DFT results

thermal ALD of Mo on Mo(110) from MoOCl3, then CH3CH(CH3)OH, doses: 10 Pa for 2 s then 100 Pa for 10 s, with 5 s purges / a mean-field microkinetic model on r2SCAN+rVV10//rev-vdW-DF2 (worse than guessing on published processes) (remark: this model missed its lab check; saturation is unsure, as dense layers rebuild the surface; no growth of Mo, with solid MoO2 favoured; that may be false, as this functional puts deposition too far uphill) / net Mo GPC at 200 °C 0.00 atoms/nm² / net Mo GPC at 300 °C 0.00 atoms/nm² / net Mo GPC at 400 °C 0.00 atoms/nm²